am-Al2O3 with a surface OH concentration of 7.2 per nm², C atom (bonded to H, C and N; 2.2 Å above the adsorbate-free surface's top heavy atom) of intact adsorbed imidazole, surface coverage 0.90 nm⁻²
functional: r2SCAN+rVV10
remark: one small patch, and a learned potential made the glass; the surface is metastable, as it has a lower form
length of the C–H bond: 1.07 Å
bond distance R(C–C): 1.36 Å
length of the C–N bond: 1.38 Å

amorphous HfO2 film surface with an areal OH density of 6.7/nm², reaction C4H10O3P* + H* → BuPO3H2 at a full inhibitor layer of butylphosphonic acid (bound by BuPO3H2 + OH* → PC4H10O3* + H2O; 3.3 per nm²), supercell area of 1.19 nm²
functional: r2SCAN+rVV10
remark: this method missed its lab check on layers' densities and losses; one patch of a glass that a learned potential made; other bonds change too
energy change of reaction, with the products still adsorbed: 0.82 eV
energy change of reaction, with the gaseous product released from the surface: 4.00 eV
by-product desorption energy: 3.17 eV